DFT (PBEsol) gives MnSn2 in I4/mcm (remark: doubtful) a total magnetic moment per cell of 16.33 Bohr magnetons.
vdW-DF3-opt1 gives the point defect Ru_Ta (site 2 of 2) in 4Hb-TaSe2 (1 in 12) a density of states N(E) averaged over approximately EF ± 0.4 eV of 0.401 states/eV per atom.
sX-LDA predicts that the point defect Au_In in MgAgCuIn in F-43m (1 in 8) has a density of states N(E) averaged over approximately EF ± 0.4 eV of 0.193 states/eV per atom.
LDA+U predicts that F substituting for N (next to 1 C) in CuC2N3 in Cmcm (4.17% F) has a computed largest energy gap near the Fermi level of 2.309 eV and a computed occupied-unoccupied gap of 2.309 eV.